diamond cubic Si in Fd-3m, Bi on Si's site next to Te on Si's site, charge 0, spin 1/2, about C3v symmetry, nucleus: Si with 4 Si at 2.36 Å, 4.48 Å from the atom with the most spin, mean of 3 alike, the lower in isotropic coupling's size of 2 such
functional: HSE06 hybrid DFT
remark: probably depends on the cell's size; the isotropic part lacks core polarization
principal ²⁹Si hyperfine value (smallest in size): -13.8 MHz
principal ²⁹Si hyperfine value (middle in size): -13.8 MHz
principal ²⁹Si hyperfine value (largest in size): -14.2 MHz

first transition state in the aqueous cleavage of the Ge-Ge bond of Ge(OH)-Ge at a corner of a ten-atom cage cut from germanium and capped with H, as on a (111) face (a cluster model of germanium) by HF, 3 further explicit waters, etchant at 1 mol/L, associative path; at this point: Ge-F forms
functional: ωB97M-V/SMD//B3LYP-D4
Ge-Ge Wiberg bond order (bond to the leaving group): 0.96
intrinsic atomic orbital charge on the central Ge: 0.47 e
intrinsic atomic orbital charge on the leaving Ge: 0.20 e
Ge-F Wiberg bond order (forming bond): 0.11

amorphous gallium zinc oxide with an atomic Ga:Zn ratio of 1:1, Zn atom (with a share of the trapped electrons; neighbours O at 2.03, 2.09 and 2.36 Å; nearest metal Zn at 2.40 Å; 2.82 Å from the defect) at an O vacancy holding one H (charge -1; as H on metal; the missing O was bonded to 2 Ga and 2 Zn; nearest metals Ga at 1.7 Å, Zn at 2.1 Å, Ga at 2.3 Å, Zn at 2.4 Å and Zn at 2.8 Å)
functional: LAK ΔSCF on r2SCAN geometries
remark: not checked against measurements; a learned potential made the glass; it may ionize in a larger cell; metals trap two of the electrons; without the cell's charged background, about 0.2 eV higher per unit of positive charge
core-level Zn 2p binding-energy shift (relative to its element's mean in the defect-free film): -0.19 eV

Zn on Ni's site in amorphous Ni50Zr50, mean over sites
functional: RPBE on r2SCAN geometries
remark: not checked against measurements; a learned potential made the glass; only 2 sites gave a value
substitution energy (against bulk Zn and bulk Ni): 0.73 eV

clean rutile SnO2 (110) surface, ordered monolayer of the phosphonic acid C12H11O3P (R-PO(OH)2 → RPO3H* + H*, R = biphenyl-4-yl, H* on a surface anion), surface density 2.33 molecules per nm², 1 in each cell
functional: r2SCAN+rVV10 on rev-vdW-DF2 geometries
remark: not checked against measurements; sensitive to the slab's thickness; protons moved, so the layer isn't quite the equation's product
reaction energy per molecule (from the uncoated surface and the gas, negative if favourable): -4.78 eV

amorphous indium gallium oxide with an atomic In:Ga ratio of 1:2, O atom (bonded to 1 In and 2 Ga; 3.08 Å from the defect) at an O vacancy holding one H (charge +1; as H on metal; the missing O was bonded to 2 Ga; nearest metals Ga at 1.8 Å, Ga at 2.0 Å, Ga at 2.7 Å, In at 3.3 Å and In at 3.6 Å)
functional: r2SCAN meta-GGA
remark: such values missed their lab check; a learned potential made the glass
quadrupole coupling C_Q of ¹⁷O: 5.31 MHz
field-gradient asymmetry η: 0.43

clean Mo(110) surface, band of the bend of OH bonded to three Mo (the lower in wavenumber of 2 such; one mode per cell) at the reacting site after the step H2O → OH* + H* (H2O dissociates at a bond to H), cell area 1.1 nm²
functional: r2SCAN+rVV10
remark: such values missed their lab check in r2SCAN+rVV10; the product may have lower forms
harmonic wavenumber: 560 cm-1
harmonic wavenumber with D in place of H: 433 cm-1

β-phase Si3N4(0001) at coverages of 6.0 NH2 nm⁻² and 6.0 NH nm⁻², reaction N-SiH2(NHtBu)* + H → N-SiH(NHtBu)* + H2 (hydrogen abstraction by a radical; following N-H* + SiH2(NHtBu)2 → N-SiH2(NHtBu)* + tBuNH2; the grafted Si is bonded to one NH of the surface), 1.50 nm² supercell
functional: HSE06-D3(BJ)//r2SCAN+rVV10
remark: not checked against measurements; no other adsorption site was searched
adsorption energy before reaction (negative if bound): -0.05 eV

a free-standing (100) film of 6 cation layers cut from rutile (P42/mnm) GeO2, 2×2 cell, with 3 H2O taken up on each face per 51 Å² cell
functional: one-shot HSE06 on r2SCAN+rVV10 orbitals and geometries
remark: this method missed its lab check; sensitive to the arrangement of H; the k-mesh can miss a band edge
ionisation energy (from the bulk band edge, mean of both faces): 7.67 eV

Ag3Sn in Pmmn, D0a structure, axes b < c < a, in tension along [100], other stresses relaxed
functional: r2SCAN meta-GGA
shortest Ag-Ag distance (among the unstrained crystal's neighbours, at the highest stress): 2.93 Å
longest Ag-Ag distance (among the unstrained crystal's neighbours, at the highest stress): 3.30 Å
shortest Ag-Sn distance (among the unstrained crystal's neighbours, at the highest stress): 2.93 Å
longest Ag-Sn distance (among the unstrained crystal's neighbours, at the highest stress): 3.30 Å

short-circuited W(110)/Pca2_1-Hf0.5Zr0.5O2(001)/W(110) heterostructure, 8-cation-layer ordered-alloy film, bcc-W electrodes strained to the film lattice, monodomain, sharp interfaces, P relative to cubic fluorite, topmost cation layer fully substituted with Y, 1/2 O vacancies at the top interface per cation in that layer, P pointing toward the top electrode
functional: RPBE on r2SCAN+rVV10 geometries
remark: not checked against measurements
shift of the top interface's electron barrier from the stoichiometric interface's: -0.89 eV

Si2N2O glass, reaction Si-N + HCl → Si-Cl + H-N of one molecule with one Si-N bond, one reaction site chosen for its low-lying saddle point, scissile bond 1.72 Å, target Si with a first shell of 1 O and 3 N, leaving N shared by 3 Si at 87° and 122° to the scissile bond
functional: PBE0-D3(BJ) on r2SCAN+rVV10 geometries
remark: the same calculation in r2SCAN+rVV10 missed its lab check on reaction energies; a learned potential made the glass; the attacked bond doesn't fully break
reaction energy (from the free gas and the empty glass, negative if favourable): 0.03 eV

amorphous In-Ga-Zn oxide (In:Ga:Zn = 3:2:1), O atom (bonded to 3 In and 1 Ga at 1.96 to 2.24 Å), defect-free, quenched sample 7
functional: r2SCAN with semicore states
remark: such values missed their lab check; a learned potential made the glass
quadrupole coupling C_Q of ¹⁷O: -1.17 MHz

4H-SiC in P63mc, Cl on C's site, 4H polytype, hexagonal (h) C site, charge -1, no free-carrier scattering, 1e20 defects/cm³, 300 K, relaxation-time approximation
functional: HSE06 (partly with r2SCAN force constants) + T-matrix and Boltzmann transport
remark: the same calculation in r2SCAN missed its lab check on dopants that give free carriers; the defect's scattering is probably a little low; from a small supercell, whose images affect the defect strongly
phonon frequency (below which 50% of the heat is carried): 2.6 THz
phonon mean free path (below which 50% of the heat is carried): 1900 nm

V_O–N pair near the SiO2/GaN(1-100) heterointerface, a-SiO2 side of interface 1, d = 0.7 Å
functional: HISS
remark: one site in one model; includes a wider rearrangement of the stack; the same calculation in HSE06 missed its lab check
transition level above valence band of GaN (0/-1): 2.13 eV

reaction [Y(SO4)(H2O)7]⁺ + SO4²⁻ = [Y(SO4)2(H2O)6]⁻ + H2O in water, ligand, in any protonation state: sulfate
functional: ωB97M-V/SMD//B3LYP-D4 with 12 explicit outer waters
remark: this method missed its lab check; the method's mean absolute error on like measurements is 2.5 log units
log10 of the binding constant at 25 °C: 4.8
standard Gibbs energy of reaction at 25 °C: -27.2 kJ/mol

beta-MoSi2 in P6222, interstitial Au
functional: DD-RSH-CAM
distance from the Au atom to its nearest neighbour, Si (charge +1): 2.21 Å
distance from the Au atom to its nearest neighbour, Si (charge -1): 2.22 Å

W in Pm-3n, Sc migration by the vacancy mechanism, on W's site, paired with a vacancy of W
functional: PBEsol on r2SCAN geometries
remark: not checked against measurements
migration barrier (along [010]): 3.49 eV
upper bound on the migration barrier (in all three dimensions): 3.56 eV
top of the highest hop in which the guest moves (above the lowest guest-vacancy pair): 3.49 eV
solute-vacancy binding energy (positive if they attract): 0.70 eV

HfO4Zr in Pc, monoclinic, pair made of an Y dopant on a Hf site and a Sc dopant on a Hf site (Y_Hf–Sc_Hf), ordered phase of the alloy, minimum-energy defect configuration at each q
functional: HSE06 hybrid DFT
remark: the pair may not be bound; its two charges lie on unlike sites or axes; not checked against measurements
transition level above the valence band top at a hydrostatic volume change of -1.5% (0/-2): 0.978 eV
transition level above the valence band top at a hydrostatic volume change of +1.5% (0/-2): 1.055 eV
transition level above the valence band top at -2% biaxial strain in the (001) plane (0/-2): 0.982 eV
transition level above the valence band top at +2% biaxial strain in the (001) plane (0/-2): 1.063 eV
transition level above the valence band top at -1% strain under uniaxial stress along [100] (0/-2): 1.006 eV
transition level above the valence band top at +1% strain under uniaxial stress along [100] (0/-2): 1.024 eV

transgranular (lattice) diffusion of Y in fcc Ir
functional: RPBE
remark: the same calculation in r2SCAN missed its lab check
activation energy including any defect formation: 3.46 eV

Al(CH3)3 adsorbed on Ru(0001) precovered with 3.1 Me-amd per nm², 1.59 nm² cell, Me-amd: N,N'-dimethylacetamidinate
functional: optB88-vdW//rev-vdW-DF2
remark: the same calculation in rev-vdW-DF2 missed its lab check on clean surfaces; a pose with a barely broken bond is lower; an adsorbed state may be short-lived; it may split as it lands
adsorption energy (negative if bound): -0.64 eV

O at an interstitial site near the interface between (11-20)-oriented 4H-SiC and its SiO2 overlayer, 0.8 Å inside a-SiO2 from interface 1, Si coordination number 2 (q = +1) and 2 (q = -2)
functional: TASK
remark: one site in one model; one charge is only metastable; its rebonding leaves an atom further out short of a bond; the defect moves or rebonds away from this site; its depth differs with its charge; the same calculation in HSE06 missed its lab check
transition level above valence band of 4H-SiC (0/-1): -0.16 eV

the aqueous conversion of [Fe(C3H2O4)2(H2O)2]²⁻ (octahedral, quintet, ligand bound by 4 carboxyl O) to [Fe(C3H2O4)2]²⁻ (tetrahedral, quintet, ligand bound by 4 carboxyl O), balanced by liquid water; ligand, in any protonation state: malonate
functional: PBE0-D3(BJ)/SMD//B3LYP-D4 with no outer waters
remark: not checked against measurements
standard Gibbs energy change at 25 °C: 5.4 kJ/mol

interstitial F in amorphous In-Ga-Zn oxide (In:Ga:Zn = 2:1:1), charge -1, as a fluoride ion, with F bonded to In at 2.22 Å, In at 2.23 Å
functional: r2SCAN meta-GGA
remark: a learned potential made the glass
highest harmonic wavenumber of the defect's atoms, with the host held: 344 cm-1
Bader charge of that F: -0.81 e

pristine Ta-terminated θ-TaN (0001) surface, ordered monolayer of the carboxylic acid C13H26O2 (R-COOH → RCOO* + ½ H2, R = dodecyl), surface density 3.84 molecules per nm², 2 in each cell
functional: rev-vdW-DF2
remark: not checked against measurements
work function of the uncoated surface: 5.30 eV

adsorbed H2 on the Si-terminated (10-12) surface of TaSi2 at a preadsorbed Si coverage of 11.8 atoms nm⁻², surface cell area 1.53 nm²
functional: rev-vdW-DF2
H-H bond length within the adsorbate: 0.75 Å

a shorted capacitor of polar (Pca21) Hf0.5Zr0.5O2 (111) between Pt(111) electrodes, 6 cation planes thick, ordered alloy, fcc Pt strained to fit the film, abrupt single-domain model, polarization counted from cubic fluorite, with 1 O removed for each outermost cation at its top interface, polarized toward the top interface
functional: r2SCAN+rVV10
remark: not checked against measurements; the film became polar in the plane at an interface
mean out-of-plane polar cation-anion offset in the bulk: 0.17 Å

a-HfO2/ML-WSe2, Se atom (bonded to 3 W at 2.49 to 2.52 Å; 3.0 Å from the defect's centre; 1.7 Å into the monolayer WSe2 from the interface) at an O dangling bond (backed by two Hf) with Cl in place of the O (charge 0; 0.9 Å into the amorphous HfO2 from the interface) in a stack
functional: HSE06 on HSE06+D3(BJ) geometries
remark: one small model of the interface
intrinsic-atomic-orbital (IAO) charge of Se (ground state): -0.10 e

non-crystalline In–Ga–Zn oxide with [In]:[Ga]:[Zn] = 1:1:2, Ga atom (with a share of the trapped electrons; neighbours O at 1.91, 1.94 and 1.94 Å; nearest metal Ga at 2.44 Å; 1.54 Å from the defect) at an O vacancy holding one H (charge -1; as H on metal; the missing O was bonded to 2 Ga and 1 Zn; nearest metals Ga at 1.5 Å, Ga at 1.7 Å, Zn at 2.1 Å, Zn at 3.2 Å and Zn at 3.4 Å)
functional: r2SCAN meta-GGA
remark: such values missed their lab check; a learned potential made the glass; metals trap two of the electrons, and in HSE06 such forms are almost never as stable as charge +1
quadrupole coupling C_Q of ⁷¹Ga: -28.4 MHz
field-gradient asymmetry η: 0.25

low quartz (O2Si), pair made of Li at an interstitial site and a Ga dopant on a Si site (Li_i–Ga_Si), charge +1, spin 1/2, about C1 symmetry, nucleus: O with 1 Si at 1.70 Å and 1 Ga at 1.93 Å, with the most spin
functional: r2SCAN on HSE06 geometries
remark: HSE06, which gave the structure, may spread the hole too far
quadrupole coupling eQVzz/h of ¹⁷O: -10.2 MHz
net spin on the atom (in its Voronoi cell): 0.691 electrons

the gas-phase protolysis TiHBr3 + H2 → TiH2Br2 + HBr
functional: CCSD(T)//ωB97X-D3(BJ)
remark: the same calculation in ωB97M-V missed its lab check on transition metals' reaction enthalpies
reaction enthalpy at 298 K: 195.1 kJ/mol

ligand-exchange pathway from NbI5 + BCl3 to NbClI4 + BCl2I in the gas phase
functional: transition-state theory with Eckart tunneling on PBE0-D3(BJ)//ωB97X-D3(BJ)
remark: not checked against measurements
log10 of the rate constant in cm³ molecule⁻¹ s⁻¹ (100 °C, high-pressure limit): -17.8
log10 of the rate constant in cm³ molecule⁻¹ s⁻¹ (200 °C, high-pressure limit): -17.2
log10 of the rate constant in cm³ molecule⁻¹ s⁻¹ (300 °C, high-pressure limit): -16.8
log10 of the rate constant in cm³ molecule⁻¹ s⁻¹ (400 °C, high-pressure limit): -16.5